First-principles data

LAK on r2SCAN geometries gives a Ga atom (bonded to 4 O; 3.11 Å from the defect) at an O vacancy (charge +2; the missing O was bonded to 1 In, 1 Ga and 2 Zn; nearest metals Zn at 1.8 Å, In at 2.3 Å, Zn at 2.5 Å, Zn at 3.0 Å and Ga at 3.1 Å) in amorphous In-Ga-Zn-O (In:Ga:Zn = 1:1:2) (remark: such values missed their lab check; a learned potential made the glass; includes a lasting rearrangement of the glass; the sign means little, as η is near 1) a gallium-71 quadrupolar coupling C_Q of -19.9 MHz.
r2SCAN+rVV10 gives Zn_1 on bare monoclinic ZrO2(-111) (remark: this method missed its lab check on barriers) an activation energy for adatom hopping along the easiest direction of 0.264 eV and a hopping diffusion barrier along the second easiest direction of 0.290 eV.